DFT results

SnCa4P (P4/mmm); MS1; formation energy per atom: -0.8 eV atom⁻¹
InAl2As2Bi (Pm); SevenNet-0+D3(BJ) (machine-learned potential); formation energy per atom: -0.2 eV atom⁻¹
HgPd2Pt2 (Immm); r²SCAN; density of states within about 0.2 eV of the Fermi energy: 1.077 states/eV per atom
Ti2MgO4 (Fd-3m), (110) in-plane biaxial strain of +3%; LDA; density of states within about 0.4 eV of the Fermi energy: 0.608 states/eV per atom; E_strained − E_unstrained: 15.86 meV/atom; average in-plane stress (σxx + σyy)/2 (tensile > 0): 8.024 GPa